{"formula": "LiBiSn2Se4", "sg": "P2/m, No. 10", "xc": "r²SCAN+rVV10", "reflectance at 450 nm [%]": 51, "reflectance at 550 nm [%]": 54, "reflectance at 633 nm [%]": 59, "reflectance at 650 nm [%]": 59}